Q: What does ωB97X-D3(BJ) give for the gas-phase protolysis Pt(CH3)3Cp + HI → Pt(CH3)3I + CpH?
A: The newly formed Pt–I bond distance in product 1 is 2.60 angstrom, the Mayer's bond order for the new platinum-iodine bond in the first-listed product is 0.80, the q_Hirshfeld(Pt) in product 1 is 0.46 e, the interatomic distance R(H-C) of the newly created bond in the second product is 1.11 angstrom and the Mayer bond order of the new H-C bond in the second product is 0.92.